Calculated properties

Task: estimate the r²SCAN result for Ba2CrS4 (P21/m).
Answer: formation energy -1.77 eV per atom

Q: What does HSEsol give for Cs3Sb7 (R3m)?
A: The formation energy is -0.30 eV per atom.

Task: estimate the r²SCAN result for AlNi2 (Pnma).
Answer: formation energy -0.50 eV per atom

Q: What does r²SCAN give for Sc2Cl3 (P6322)?
A: The formation energy is -1.89 eV per atom.

Q: What does r²SCAN+rVV10 give for Co2TeO6 (P312)?
A: The formation energy is -1.19 eV per atom.

Q: What does r²SCANh give for silver aluminum sulfide (P3m1)?
A: The formation energy is -0.88 eV per atom.

Q: What does r²SCAN give for Re2MgBa3O9 (P-3m1)?
A: The formation energy is -2.58 eV per atom.

Task: estimate the r²SCAN+rVV10 result for Sn2Cs2O3 (I2_13).
Answer: formation energy -1.63 eV per atom

Task: estimate the r²SCAN result for Ca2SiSe4 (Pnma).
Answer: formation energy -1.55 eV per atom

Task: estimate the GGA-PBE result for anatase titanium dioxide (I4_1/amd).
Answer: formation energy -3.05 eV per atom
Experimentally, TiO2 (I41/amd) has a formation enthalpy of -938.7 kJ/mol (anatase, 298 K).

Task: estimate the r²SCAN result for FeMnCsAs2 (P4_2/mmc).
Answer: formation energy -0.53 eV per atom

Task: estimate the HSE06 result for tetragonal lead titanate.
Answer: formation energy -2.38 eV per atom
As measured, it has a formation enthalpy of -1198.7 kJ/mol (macedonite, 298.15 K).

Task: estimate the r²SCAN result for AgNaK2F6 (Fm-3m).
Answer: formation energy -2.35 eV per atom

Task: estimate the r²SCAN+rVV10 result for MgCuO2 (P4/mmm).
Answer: formation energy -1.60 eV per atom

Q: What does r²SCAN give for AlTi2Hf (Cmcm)?
A: The formation energy is -0.27 eV per atom.

Task: estimate the r²SCAN+rVV10 result for RbIn3S5 (P2/m).
Answer: formation energy -0.97 eV per atom